| compound | symmetry | case | functional | DMFT magnetic-ion character of the band-edge states (lesser of the two edge values, 0 if there is no gap or a broad band defines it) [%] |
|---|---|---|---|---|
| VCrIr6 | Fm-3m | double counting: fixed, kelvin: 600 | PBEsol+DMFT at 600 K with a fixed double counting | 0.0 |
| Ca-Fe-Al compound CaFe4Al8 | I4/mmm, tetragonal | double counting: fixed, kelvin: 600 | PBEsol+DMFT at 600 K with a fixed double counting | 0.0 |